{"formula": "K–Ru pair (neutral atoms, isolated)", "case": "most stable electronic state found within the spin-unrestricted approach", "xc": "scalar-relativistic r²SCAN", "twice the total spin projection (2S_z) at 1.2 Å": 1, "twice the total spin projection (2S_z) at 1.3 Å": 1, "twice the total spin projection (2S_z) at 1.4 Å": 1, "twice the total spin projection (2S_z) at 1.5 Å": 1, "twice the total spin projection (2S_z) at 1.6 Å": 1, "twice the total spin projection (2S_z) at 1.8 Å": 1}
{"formula": "oxygen vacancy in amorphous In–Zn–O (In:Zn = 1:2)", "case": "156-atom model no. 6, EF = E_CBM, chemical potential from ½O2", "xc": "HISS", "remark": "a learned potential made the glass; not checked against measurements; the highest saddle's energy is only estimated", "ΔEf(min) + ΔEm(long-range) for charge state +2 [eV]": 4.55}
{"formula": "gas-phase reaction Mn(SiH3)(CO)5 → Mn(CO)5 + SiH3", "xc": "r²SCAN-D4//PBE0-D3(BJ)", "remark": "not checked against measurements", "BDE_298 [kJ mol⁻¹]": 241.8}
{"formula": "benzaldehyde adsorbed on W(110), with half a layer of O in threefold hollows (2×1)", "case": "adsorbed without dissociation, 0.88/nm²", "xc": "r²SCAN+rVV10", "remark": "not checked against measurements", "Ead (negative values indicate attraction to the surface) [eV]": -1.90}
{"formula": "ZrO2 in the tetragonal P42/nmc structure with Y replacing 12.5% of the cations, charge-balanced by vacancies on 3.12% of the O sites", "case": "zero pressure, one Zr28Y4O62 SQS", "xc": "r²SCAN", "remark": "the same calculation in r2SCAN+rVV10 missed its lab check", "orientationally averaged static dielectric constant, clamped cell": 35.4, "smallest principal value of εr^S (static)": 29.6, "middle eigenvalue of the static dielectric tensor at fixed strain": 35.8, "maximum principal value of the clamped static dielectric tensor (constant strain)": 40.8}
{"formula": "gaseous TiF2(OH)", "case": "name: difluoro(hydroxo)titanium", "xc": "B2GP-PLYP-D3(BJ)//ωB97X-D3(BJ)", "remark": "not checked against measurements", "IP_vert [eV]": 8.89, "adiabatic IP [eV]": 8.58, "E(neutral) − E(anion) with both at the neutral equilibrium geometry [eV]": 0.48, "adiabatic electron affinity [eV]": 0.58, "anion vertical detachment energy [eV]": 0.97}
{"formula": "otherwise H-passivated Si(001)-2×1 surface", "case": "reaction SiH2Cl2(g) → SiH2Cl* + Cl* (dissociative adsorption) at neighbouring atoms of two dimers in one row (bare Ge and bare Ge), 2.36 nm² surface cell", "xc": "HSE06-D3(BJ)//r²SCAN+rVV10", "remark": "not checked against measurements", "precursor-state adsorption energy before reaction (negative = bound) [eV]": -0.59, "reaction energy from separated reactants to product [eV]": -2.00}
{"formula": "elementary step cyclo[C(CHCH3)CHCHCHCH]* → cyclo[C(CHCH2)CHCHCHCH]* + H* on the Ru(0001) surface", "xc": "RPBE//rev-vdW-DF2", "energy barrier for the surface reaction from the adsorbed initial state [eV]": 0.69, "ETS − E(gas-phase reactant) [eV]": -1.05}